Calculated properties

Compound & Symmetry & Method & Hole eff. mass (directional harmonic avg.) [m₀] \\
\hline
Rb₄HfO₄ & I-42m, #121 & PBEsol & 8.391 \\